amorphous InGaZnO4 surface carrying 6.9 × 10¹⁴ OH/cm², loss peak (mostly the O-H stretch of OH bonded to Ga) in the infrared difference spectrum (after less before, reacting groups only, field normal to the surface, 20 cm-1 line width) of the step O-H* + O-ZnEt* → (O)2Zn* + C2H6 (earlier: ZnEt2 binds at O-H and loses Et as C2H6), in-plane cell area of 1.2 nm²
functional: r2SCAN+rVV10
remark: such values missed their lab check in r2SCAN+rVV10; one small patch, and a learned potential made the glass; the product may have lower forms
harmonic frequency ω: 3813 cm-1

amorphous SiO2 surface carrying 4.1 × 10¹⁴ OH/cm², band of the rock of CH3 bonded to C (mixed with the C-C stretch of CH2 bonded to C and Si; wag of CH2 bonded to C and Si; one mode per cell) at the reacting site after the step O-H* + O-Si(nPr)Cl2* → (O)2Si(nPr)Cl* + HCl (earlier: Si(nPr)Cl3 binds at O-H and loses Cl as HCl), in-plane cell area of 1.5 nm²
functional: rev-vdW-DF2
remark: such values missed their lab check in r2SCAN+rVV10; one small patch, and a learned potential made the glass; the product may have lower forms
harmonic frequency ω: 1054 cm-1

β-Si3N4(0001) with 6.0 NH2 and 6.0 NH per nm², band of the bend of NH bonded to Ru and Si (the lower in wavenumber of 2 such; one mode per cell) at the reacting site after the step N-H* + RuCp2 → N-Ru(C5H5)* + CpH, 1.5 nm² cell
functional: r2SCAN+rVV10
remark: such values missed their lab check in r2SCAN+rVV10; the product may have lower forms; less sure, as it couples to atoms that were held
harmonic frequency ω: 718 cm-1

hydroxylated m-HfO2(001) surface at a bridging OH coverage of 7.6 nm⁻², band of the antisymmetric Hf-O stretch of OH bonded to two Hf (3 modes per cell) at the reacting site after the step O-H* + HfCl4 → O-HfCl3* + HCl, in-plane cell area of 1.1 nm²
functional: DFT-PBEsol
remark: such values missed their lab check in r2SCAN+rVV10; the product may have lower forms; less sure, as it couples to atoms that were held
intensity-weighted centroid of the harmonic frequencies: 541 cm-1

wurtzite GaN, defect pair of a phosphorus atom occupying a nitrogen lattice site and a gallium interstitial, charge +3, Cs symmetry, local vibrational mode: the 2nd highest of 3, in a phonon gap
functional: RPBE at r2SCAN's lattice
remark: its lab check passed, but had no case like this
harmonic frequency ω: 438 cm-1

cubic Y2O3 (space group Ia-3), Hf on Y's site next to interstitial O, charge -2, C1 symmetry, local vibrational mode: the 3rd highest of 3, mostly of atoms other than the defect's O
functional: DFT (r2SCAN)
remark: its lab check passed, but had no case like this; may lie within the host's longitudinal optical band
harmonic frequency ω: 628 cm-1
harmonic frequency ω with the defect oxygen atom labeled as ¹⁸O instead of ¹⁶O: 628 cm-1

Ir(111) (clean), band of the C-H stretch of CH2 bonded to C and Ir (mixed with the antisymmetric C-H stretch of CH3 bonded to C; the higher in wavenumber of 2 such; one mode per cell) at the reacting site after the step ZnEt* → Zn* + Et* (earlier: ZnEt2 dissociates at its bond to Et), in-plane cell area of 1.0 nm²
functional: r2SCAN+rVV10
remark: such values missed their lab check in r2SCAN+rVV10; noisy force constants; the product may have lower forms
harmonic frequency ω: 3007 cm-1
ν_anh (Morse estimate): 2859 cm-1
harmonic wavenumber with deuterium substituted for hydrogen: 2222 cm-1

adsorbate-free Si(100) with tilted dimers in a p(2×2) arrangement, band of the Mo-O stretch of O bonded to Mo and Si (one mode per cell) at the reacting site after the step MoO2Cl2 → MoO2Cl* + Cl*, in-plane cell area of 1.2 nm²
functional: rev-vdW-DF2
remark: the product may have lower forms
harmonic frequency ω: 585 cm-1